According to r2SCAN, Cu on the Au site (CuAu) in tetragonal Au₄TiZn₃ [P4/mmm] (1 in every 16 substituted) has a density of states within about 0.4 eV of the Fermi energy of 0.474 states/eV per atom.

At the r2SCAN level, Sn substituting for In in InBi [P-6m2] (1 in 18) (remark: doubtful: the cells may differ in a second way, such as a distortion that only some of them made, so their differences needn't come from the stated change) shows a density of states within about 0.4 eV of the Fermi energy of 0.478 states/eV per atom.

At the HSE06+D3(BJ) level, Ga on the Ta site (GaTa) (14-fold site) in tetragonal SeTa₂ [P4/nmm] (1 in every 16 substituted) shows a density of states within about 0.4 eV of the Fermi energy of 0.339 states/eV per atom.

According to HSE06, Pb on the In site (PbIn) (site 3 of 4) in monoclinic AgBiIn₄ [Pm] (dopant: Pb, 12.5%) has a density of states within about 0.4 eV of the Fermi energy of 0.379 states/eV per atom.